Computed values

Within HSE12s, Rh7Ni5 in Pmm2 is found to have a net magnetic moment of 0.8 μB/atom.
Within PBEsol+D3, tetragonal ordered LiBr₀.₅I₀.₅ in #123 is found to have a lowest optical phonon at the zone centre (negative if imaginary) of 52.33 cm⁻¹.
orthorhombic Hf₅Pd in #65 was studied in WC, where its density of states within about 0.2 eV of the Fermi level equals 1.219 states/eV per atom.
Within PBEsol, Ba4SrTe5 in R-3m is found to have a volume of 41 Å³/atom.